Computed values

the reaction Cu(hfac)(cod)* → Cu(hfac)* + cod* on Al-terminated θ-CuAl2(001) precovered with 21.9 Cu per nm², 1.83 nm² cell, cod: 1,5-cyclooctadiene, hfac: hexafluoroacetylacetonate by harmonic transition-state theory on optB88-vdW//rev-vdW-DF2 (remark: the same calculation in rev-vdW-DF2 missed its lab check on clean surfaces' barriers; the barrier may be far too high, as the path may not begin at the reactant's lowest pose; counts from the reactant's rearranged layer; the top may be too high, as its layer is in a higher form than the reactant's; the layer is metastable; only an estimate, as no saddle converged; may be too fast, as any rise to the separated fragments isn't counted) => common logarithm of the reaction probability per molecule striking the surface from the gas at 300 °C 0.0
Ge substituted for one Si atom 5.4 Å below the Si-terminated C49-TiSi2(021) surface, setting with a < c < b by BEEF-vdW on rescaled rev-vdW-DF2 geometries (remark: the same calculation in rev-vdW-DF2 missed its lab check on pure metals; the real surface would probably be partly covered by its own adatoms) => Ge-for-Si substitution energy vs. solid germanium and silicon 0.38 eV
m-HfO2, As_i center, defects of charge +3 at 1×10²⁰ cm⁻³, no scattering by free electrons or holes, mean over crystal directions by PBEsol (partly with r²SCAN force constants) + T-matrix and Boltzmann transport (remark: the same calculation in r2SCAN missed its lab check on dopants that give free carriers; the defect's scattering is probably a little low; the host's anharmonic force constants fit less well than usual) => κph at T = 200 K 13.5 W/mK, κph at T = 400 K 7.50 W/mK, κph at T = 600 K 5.41 W/mK
reaction Mo(PhMe)2* → Mo(PhMe)* + PhMe* on Mo(110) precovered with 9.1 O per nm², in-plane cell area 1.75 nm² by r²SCAN+rVV10//rev-vdW-DF2 (remark: the same calculation in rev-vdW-DF2 missed its lab check on clean surfaces' barriers; includes a transfer of charge that depends on the cell, and is probably overstated; the barrier may be too high, as the path starts above the reactants' lowest state; the path may rise further; only an estimate, as no saddle converged) => forward barrier Ea,fwd, referenced to the adsorbed reactant 1.51 eV
intermediate of the gas-phase ligand exchange Ir(acac)(cod) + BCl3 → Ir(cod)Cl + BCl2OC(CH3)(CHC(CH3)(O)), singlet, with both the old and the new bonds; acac: acetylacetonate, cod: 1,5-cyclooctadiene by ωB97X-D3(BJ) => distance between the Ir and O atoms whose bond is broken in the reaction 2.11 angstrom, Mayer bond order of the Ir–O bond broken in the reaction 0.35, distance between the B and Cl atoms whose bond is broken in the reaction 1.91 angstrom, Mayer bond order of the B–Cl bond broken in the reaction 0.92, distance between the Ir and Cl atoms that become bonded in the reaction 2.56 angstrom, Ir-Cl Mayer bond order (bond formed by the reaction) 0.36
HF-mediated Ge–O bond scission in the GeO2 model cluster Ge(OH)3-OGe(OH)3 in water, with 6 extra explicit water molecules and 1 M etchant, via an associative route by ωB97M-V/C-PCM//B3LYP-D4 (remark: this method missed its lab check) => Gibbs energy change ΔG for forming the prereaction complex from the separated reactants at 25 °C 22.5 kJ/mol, free energy of the Ge–F bond-forming transition state TS1 relative to the isolated reactants at 25 °C 21.3 kJ/mol, free-energy difference at 25 °C (first intermediate, an adduct, minus separated reactants) 7.4 kJ/mol, Gibbs free energy change from the isolated reactants to the second transition state (hydrogen transfer) at 25 °C 12.2 kJ/mol, Gibbs energy ΔG of the 2nd intermediate (addition complex) relative to the infinitely separated reactants at 25 °C 8.4 kJ/mol, Gibbs energy ΔG of the Ge–O bond-breaking transition state TS3 at 25 °C referenced to infinitely separated reactants 11.9 kJ/mol
Ge dangling bond (backed by two Si and one Ge) with P in place of the Ge near the interface of SiO2 on relaxed Si0.5Ge0.5(001), distance from interface 2 into the Si0.5Ge0.5: 0.5 Å by DFT-HSE06 (remark: one site in one model) => net spin polarization N↑ − N↓ in charge state 0 0.00 Bohr magnetons, shortest bond length of the P atom, to Si, charge state 0 2.237 angstrom, intrinsic atomic orbital (IAO) partial charge of P in charge state 0 -0.26 e
substitutional F on the Se site in a freestanding puckered SnSe monolayer by dielectric-dependent range-separated hybrid r²SCAN (remark: a charge is only barely stable) => ground-state charge for electron chemical potential at midgap 1 e, highest accessible stable charge state q 1 e, minimum stable defect charge q_min -2 e
the reaction Ta(NH3)I* → Ta(NH2)(HI)* on N-terminated ε-TaN(10-11) by optB88-vdW//rev-vdW-DF2 (remark: the same calculation in rev-vdW-DF2 missed its lab check; the path's real top is probably higher; only an estimate, as no saddle converged) => forward barrier Ea,fwd, referenced to the adsorbed reactant 1.70 eV
monoclinic ZrO2 (space group P2_1/c, #14), Ge_Zr-Ge_Zr associate, net charge +1, spin state S = 1/2, defect symmetry ~Ci by r²SCAN on HSE06 geometries => total net spin on germanium atoms -0.02 electrons, total net spin on oxygen atoms 1.02 electrons, total net spin on zirconium atoms -0.01 electrons
Si, Ga_Si-S_Si associate, 0 charge state, S = 1/2, near-C3v symmetry by DD-PBE0 on HSE06 geometries (remark: probably depends on the cell's size) => total net spin on gallium atoms 0.02 electrons, total net spin on sulfur atoms 0.05 electrons, total net spin on silicon atoms 0.93 electrons
ZrSiO4 (space group I41/amd), interstitial P by DD-RSH-CAM (remark: a lower state may be missing; a charge may not be stable; the carriers may be the host's own; this method missed its lab check) => (3-/5-) charge transition level above the VBM 7.76 eV, (3-/5-) charge transition level below the CBM 0.24 eV
the gas-phase protolysis Co(acac)2 + (CH3)2NNH2 → Co(CH3N(CH3)NH)(acac) + Hacac, Hacac: acetylacetone (enol), acac: acetylacetonate by collision-limit rate theory on PW6B95-D3(BJ)//ωB97X-D3(BJ) (remark: the same calculation in ωB97M-V missed its lab check on rates; no saddle was found, and the real rate may be far lower; a ground state's spin is unsure) => log10 k∞ at 100 °C (upper limit, k∞ in cm³ molecule⁻¹ s⁻¹) -26.6, log10 k∞ at 200 °C (upper limit, k∞ in cm³ molecule⁻¹ s⁻¹) -22.7, log10 k∞ at 300 °C (upper limit, k∞ in cm³ molecule⁻¹ s⁻¹) -20.1, log10 k∞ at 400 °C (upper limit, k∞ in cm³ molecule⁻¹ s⁻¹) -18.2
Re at an Ru site in a-Ru80P20, site average by PBEsol on r²SCAN geometries (remark: not checked against measurements; a learned potential made the glass) => substitution energy relative to bulk Re and bulk Ru -0.15 eV
SiO2 (amorphous, Si:OH = 6:1, model formula Si36O75H6), one NO molecule, bottleneck of one cell, d(center–nearest atom) = 1.18 Å in the unperturbed host, guest–host d_min = 2.03 Å for O···H by rev-vdW-DF2 on r²SCAN+rVV10 geometries (remark: not checked against measurements; the glass is a bond-switching model; the search can miss sites where the gas takes an electron or reacts; what the saddle joins is unconfirmed; the top is approximate, as no saddle converged) => activation energy for permeation, from the gas phase to the top of the easiest path through the glass 0.52 eV, Ea for diffusion (highest transition state on the easiest route through the glass vs. the most stable site) 0.80 eV
CH3O adsorbed on Al-terminated NiAl(100) by rev-vdW-DF2 (remark: this method missed its lab check) => formation energy relative to CH4(g), H2O(g) and H2(g) -0.83 eV